compound; symmetry; system; functional; energy of substitution [eV]
yttrium orthoniobate (YNbO4); No. 13; point defect Ti_Nb, 1 of 4 replaced; PBEsol; 1.78